First-principles data

Formula	Symmetry	Case	Theory	E_vac − EF [eV]	experiment
Bi3OTe3	P6_3/m	(11-22) slab	r2SCAN+rVV10	4.00	-
TmYPd	Pnma	(012) slab	DFT-r2SCAN	3.17	-
Zr2ZnN	Cmcm	(150) slab	DFT-PBEsol	3.53	-
K2Cu2Te5	Cmcm	(111) slab	DFT-r2SCAN	4.62	-
Zr5Sn3B	P6_3/mcm	(0001) slab	DFT-r2SCAN	3.35	-
Zr3S	P42/n	(111) surface	DFT-r2SCAN	3.43	-
TiNbSn	Cmcm	(010) slab	DFT-r2SCAN	3.86	-
Pd8Au2Hg	C2/m	(51-1) slab	DFT-r2SCAN	5.16	-
CaLaIn	P6_3/mmc	(0001) slab	DFT-r2SCAN	2.65	-
Mo5Cr4	I4/mmm	(211) slab, treated as non-magnetic	DFT (LDA)	4.53	-
Y3CdO	Pm-3m	(110) slab	r2SCAN+rVV10	2.88	-
Sc2HfSe4	Cmmm	(201) surface	DFT-r2SCAN	3.65	-
Nb3Ga2	P4/mbm	(100) slab	DFT-r2SCAN	3.96	-
Co2AlSn2	P-3m1	(0001) slab, treated as non-magnetic	DFT-r2SCAN	4.41	-
Ti3NbAl2	P-3m1	(10-12) slab	DFT-r2SCAN	4.29	-
Nb2WB2	P4/mbm	(100) surface	DFT-r2SCAN	4.06	-
LuRhGe	Pnma	(210) slab	r2SCAN+rVV10	4.15	-
TlSnTe2	P-3m1	(10-13) surface	r2SCAN+rVV10	4.54	-
Zr3CBi	Cmcm	(130) slab	DFT-r2SCAN	3.79	-
W2N	P6_3/mmc	(0001) slab	r2SCAN+rVV10	5.81	-
FeB-type LaCu	-	(210) slab	DFT-r2SCAN	3.01	-
Fe5AlSi4	P4/mmm	(110) surface, no spin	DFT-PBEsol	5.00	-
SrCu4As2	R-3m	(0001) slab	DFT-PBEsol	2.16	-
Zr2Ag	I4/mmm	(107) slab	DFT-r2SCAN	3.68	-
C15 HfFe2	-	(210) slab	DFT-r2SCAN	3.75	-
LaPd2Al2	P4/nmm	(100) slab	r2SCAN+rVV10	3.96	-
Zr5Sb3S	P63/mcm	(10-11) surface	r2SCAN+rVV10	3.80	-
Pd5Se4	P2_1/c	(001) slab	r2SCAN+rVV10	5.34	-
LaGa2Al2	I4/mmm	(114) slab	DFT-r2SCAN	3.63	-
FeB	Cmcm	(111) slab	DFT-r2SCAN	5.03	FeB (Pnma): work function = 3.6 eV
YNi2Si	Pnma	(211) slab, treated as non-magnetic	DFT-PBEsol	3.89	-
CaIrGe2	Immm	(100) slab	DFT-r2SCAN	3.87	-